Simulation summary

* Ta2Nb5 in C2/m, Ti substituting for Nb (next to 9 Nb and 5 Ta), 1 in 20: r²SCAN density of states within about 0.4 eV of the Fermi level 1.307 states/eV per atom
* Al4Sb3P in P-43m, Si substituting for Sb, 4.17% Si: r²SCAN lattice constant a 5.983 Å, mean distance from the doped site to its 4 nearest neighbours 2.450 Å, change in volume per atom -0.751 %